Formula, System, Method, Remark, Result
interstitial O in amorphous In-Ga oxide (In:Ga = 1:5), "at a site where it rests at charge 0 as a peroxide ion, with O bonded to Ga at 1.88 Å, Ga at 1.96 Å, and O bonded to Ga at 1.87 Å", HSE06, "a learned potential made the glass; not checked against measurements, and a related check on crystals missed; a single hole may be bound too weakly; one site in one model", (0/−) thermodynamic transition level below the conduction band edge 0.81 eV; (−/2−) thermodynamic transition level below the conduction band edge 1.59 eV; (0/−) thermodynamic transition level above the valence band edge 1.98 eV; (−/2−) thermodynamic transition level above the valence band edge 1.20 eV
oxygen interstitial (O_i) in a-In-Ga-Zn-O with In:Ga:Zn = 1:2:1, "at a site where it rests at charge 0 as a peroxide ion, with O bonded to Zn at 2.00 Å, Zn at 2.03 Å, Zn at 2.14 Å, and O bonded to Ga at 2.03 Å", HSE06 (relaxed in HSE06), "a learned potential made the glass; not checked against measurements, and a related check on crystals missed; the RPA puts such levels lower in energy; one site in one model", (0/2−) thermodynamic transition level below the conduction band edge 1.07 eV
nitrogen incorporated in place of oxygen in a low-density amorphous InGaZnO4 network (mass density 5.24 g/cm³), O site originally coordinated by two Ga at 1.81 and 1.86 Å and one Zn at 2.00 Å, HSE06 (relaxed in HSE06), "a learned potential made the glass; not checked against measurements, and a related check on crystals missed; one site in one model; includes a lasting rearrangement of the glass", (+/0) thermodynamic transition level below the conduction band edge 1.58 eV; (+/−) thermodynamic transition level above the valence band edge 1.76 eV; (+/0) thermodynamic transition level above the valence band edge 1.07 eV
hydrogen interstitial (H_i) in a-In-Ga-Zn-O with In:Ga:Zn = 3:2:1, "174-atom cell, configuration 4", DD-PBE0, a learned potential made the glass; not checked against measurements, "charge transition level ε(+1/-1) below the CBM using the lowest-energy site of each charge state (-1 state restricted to the hydride) -0.69 eV; thermodynamic (+1/-1) level measured downwards from the conduction band minimum, with the site optimized separately for each charge state -0.41 eV"
interstitial O in amorphous In-Ga-O with an In/Ga atomic ratio of 1/1, "at a site where it rests at charge 0 as a peroxide ion, with O bonded to In at 2.17 Å, In at 2.19 Å, and O bonded to Ga at 1.96 Å, Ga at 2.20 Å, In at 2.29 Å", DD-PBE0, "a learned potential made the glass; not checked against measurements, and a related check on crystals missed; one site in one model", (0/2−) thermodynamic transition level below the conduction band edge 1.38 eV; (0/2−) thermodynamic transition level above the valence band edge 2.39 eV
interstitial O in amorphous In-Ga-O with an In/Ga atomic ratio of 2/1, "site hosting a peroxo group at defect charge 0, one O bound to two In (2.14, 2.15 Å) and the other to three In (2.27, 2.28, 2.63 Å)", DD-PBE0, "a learned potential made the glass; not checked against measurements, and a related check on crystals missed; one site in one model; includes a lasting rearrangement of the glass", (0/2−) thermodynamic transition level below the conduction band edge 0.84 eV; (0/2−) thermodynamic transition level above the valence band edge 2.20 eV
interstitial O2 in a-InGaZnO with In:Ga:Zn = 1:1:2, "site bordering a void, geometry at charge 0: spin-triplet O2, both O atoms without metal bonds", r2SCAN, "a learned potential made the glass; not checked against measurements, and a related check on crystals missed; one site in one model; includes a lasting rearrangement of the glass", (0/2−) thermodynamic transition level below the conduction band edge 0.60 eV; (−/2−) thermodynamic transition level below the conduction band edge 0.87 eV
interstitial O in amorphous In-Ga-Zn oxide (In:Ga:Zn = 3:1:2), "at a site where it rests at charge 0 as a peroxide ion, with O bonded to Ga at 1.89 Å, In at 2.25 Å, and O bonded to In at 2.29 Å, In at 2.31 Å", HISS, "a learned potential made the glass; not checked against measurements, and a related check on crystals missed; a single hole may be bound too weakly; one site in one model; a lower form of another sort isn't counted", (0/−) thermodynamic transition level below the conduction band edge 0.18 eV; (−/2−) thermodynamic transition level below the conduction band edge 2.22 eV; (0/−) thermodynamic transition level above the valence band edge 2.86 eV; (−/2−) thermodynamic transition level above the valence band edge 0.82 eV
interstitial H in amorphous In-Zn-O with an In/Zn atomic ratio of 1/2, avg. over sites, HSE06 (relaxed in HSE06), "a learned potential made the glass; not checked against measurements; the RPA puts such levels lower in energy; some of its traps are shallow in r2SCAN, and may ionise in a larger cell", "(+/−) thermodynamic transition level below the conduction band edge -0.91 eV; depth of the ε(+1/-1) transition level below the CBM, after any downhill hop at each charge -0.91 eV; (+1/-1) transition level below the conduction band minimum (only hydride configurations counted for charge -1) -1.09 eV"
substitutional nitrogen impurity (N_O) in an amorphous oxide of In and Ga in the atomic ratio 1:2, O site originally coordinated by two Ga at 1.94 and 1.97 Å and one In at 2.19 Å, HISS, "a learned potential made the glass; not checked against measurements, and a related check on crystals missed; one site in one model", (+/−) thermodynamic transition level below the conduction band edge 1.39 eV; (+/−) thermodynamic transition level above the valence band edge 2.57 eV
interstitial O in amorphous In-Zn-O with an In/Zn atomic ratio of 1/3, "at a site where it rests at charge 0 as a peroxide ion, with O bonded to Zn at 2.07 Å, In at 2.28 Å, In at 2.41 Å, and O bonded to Zn at 2.05 Å, Zn at 2.10 Å, In at 2.22 Å", r2SCAN, "a learned potential made the glass; not checked against measurements, and a related check on crystals missed; the RPA puts such levels lower in energy; one site in one model; includes a lasting rearrangement of the glass", (0/2−) thermodynamic transition level below the conduction band edge 0.49 eV
oxygen interstitial (O_i) in a-In-Ga-Zn-O with In:Ga:Zn = 1:3:2, "site where the defect of charge 0 relaxes into a peroxide species, one O with Ga and Zn neighbors at 1.87 and 2.07 Å, its partner with In neighbors at 2.19 and 2.25 Å", DD-PBE0, "a learned potential made the glass; not checked against measurements, and a related check on crystals missed; a single hole may be bound too weakly; one site in one model", (0/−) thermodynamic transition level below the conduction band edge 1.13 eV; (−/2−) thermodynamic transition level below the conduction band edge 2.31 eV; (0/−) thermodynamic transition level above the valence band edge 2.77 eV; (−/2−) thermodynamic transition level above the valence band edge 1.59 eV
"h-BN (monolayer, free-standing), defect: Be_B", -, rev-vdW-DF2, the conduction band edge is a weakly bound state; such values missed their lab check, (0/−) thermodynamic transition level below the conduction band edge 3.35 eV
peroxide defect formed by hole self-trapping (charge state +2) in amorphous In-Ga-Zn-O (In:Ga:Zn = 1:4:1), "in the few-Å vicinity of a VBM O atom, initially threefold coordinated (Ga 1.80 Å, In 2.07 Å, Zn 2.09 Å)", r2SCAN, "a learned potential made the glass; not checked against measurements, and a related check on crystals missed; one site in one model; includes a lasting rearrangement of the glass", (2+/0) thermodynamic transition level below the conduction band edge 1.67 eV; (2+/0) thermodynamic transition level above the valence band edge 0.11 eV
an O vacancy in amorphous In-Zn oxide (In:Zn = 1:1), mean over samples, r2SCAN, "a learned potential made the glass; not checked against measurements; the RPA puts such levels lower in energy; some of its traps are shallow in r2SCAN, and may ionise in a larger cell", "thermodynamic (+2/0) level measured downwards from the conduction band minimum, with the site optimized separately for each charge state -0.55 eV"
vacant O site in amorphous In–Zn oxide (In:Zn = 1:5), "150-atom cell, configuration 4", DD-PBE0, a learned potential made the glass; not checked against measurements; corrected for the glass's own relaxation, "thermodynamic (+2/0) level measured downwards from the conduction band minimum, with the site optimized separately for each charge state -0.20 eV"
F on O's site in amorphous Ga-Zn oxide (Ga:Zn = 1:5), "at an O site originally bonded to Zn at 1.93 Å, Zn at 1.95 Å, Zn at 1.95 Å, Zn at 2.02 Å", HSE06 (relaxed in HSE06), "a learned potential made the glass; not checked against measurements; one site in one model; the ion has left its site, so it's more like an interstitial near a neutral vacancy", (+/−) thermodynamic transition level below the conduction band edge -0.11 eV
oxygen interstitial (O_i) in a-In-Ga-Zn-O with In:Ga:Zn = 4:2:3, "at a site where it rests at charge 0 as a peroxide ion, with O bonded to Ga at 1.96 Å, In at 2.19 Å, and O bonded to In at 2.09 Å, Zn at 2.19 Å, In at 2.64 Å", HSE06, "a learned potential made the glass; not checked against measurements, and a related check on crystals missed; a single hole may be bound too weakly; one site in one model; includes a lasting rearrangement of the glass", (0/−) thermodynamic transition level below the conduction band edge 1.01 eV; (−/2−) thermodynamic transition level below the conduction band edge 1.06 eV; (0/−) thermodynamic transition level above the valence band edge 1.35 eV; (−/2−) thermodynamic transition level above the valence band edge 1.30 eV
O-vacancy defect in a-In-Ga-Zn-O of metal composition In:Ga:Zn = 4:1:1 (atomic), "7-site average, local environment of the O site: 4 In", HSE06, "a learned potential made the glass; not checked against measurements; the RPA puts such levels lower in energy; leaves out sites that trap nothing; some of its traps are shallow in r2SCAN, and may ionise in a larger cell", "(+2/0) level depth below EC, both charge states fixed at one site -0.09 eV"
interstitial O2 in a-InGaZnO with In:Ga:Zn = 2:1:1, "at a site beside a void where it rests at charge 0 as a triplet O2 molecule, with O bonded to In at 2.54 Å, In at 2.57 Å, and O bonded to no metal", r2SCAN, "a learned potential made the glass; not checked against measurements, and a related check on crystals missed; one site in one model; includes a lasting rearrangement of the glass", (0/2−) thermodynamic transition level below the conduction band edge 0.67 eV; (−/2−) thermodynamic transition level below the conduction band edge 0.53 eV
N on O's site in amorphous In-Zn oxide (In:Zn = 2:1), "at an O site originally bonded to Zn at 2.07 Å, Zn at 2.10 Å, In at 2.17 Å, In at 2.32 Å", HSE06 (relaxed in HSE06), "a learned potential made the glass; not checked against measurements, and a related check on crystals missed; the RPA puts such levels lower in energy; one site in one model", (+/−) thermodynamic transition level below the conduction band edge 0.41 eV
interstitially incorporated O2 molecule in amorphous-phase Ga2O3, "site bordering a void, geometry at charge 0: spin-triplet O2, both O atoms without metal bonds", DD-PBE0, "a learned potential made the glass; not checked against measurements, and a related check on crystals missed; one site in one model", (0/2−) thermodynamic transition level below the conduction band edge 1.45 eV; (0/−) thermodynamic transition level below the conduction band edge 1.62 eV; (−/2−) thermodynamic transition level below the conduction band edge 1.29 eV
peroxide defect formed by hole self-trapping (charge state +2) in amorphous In-Ga-Zn-O (In:Ga:Zn = 1:3:6), "in the few-Å vicinity of a VBM O atom, initially threefold coordinated (Ga 1.86 Å, Zn 1.92 Å, In 2.11 Å)", DD-PBE0, "a learned potential made the glass; not checked against measurements, and a related check on crystals missed; one site in one model", (2+/0) thermodynamic transition level below the conduction band edge 2.65 eV; (2+/0) thermodynamic transition level above the valence band edge 1.08 eV
interstitial O in amorphous In-Zn-O with an In/Zn atomic ratio of 5/1, "at a site where it rests at charge 0 as a peroxide ion, with O bonded to In at 2.19 Å, In at 2.26 Å, In at 2.37 Å, and O bonded to In at 2.18 Å, Zn at 2.20 Å, In at 2.23 Å", HSE06, "a learned potential made the glass; not checked against measurements, and a related check on crystals missed; a single hole may be bound too weakly; one site in one model; a lower form of another sort isn't counted", (0/−) thermodynamic transition level below the conduction band edge 0.09 eV; (−/2−) thermodynamic transition level below the conduction band edge 0.93 eV; (0/−) thermodynamic transition level above the valence band edge 1.80 eV; (−/2−) thermodynamic transition level above the valence band edge 0.96 eV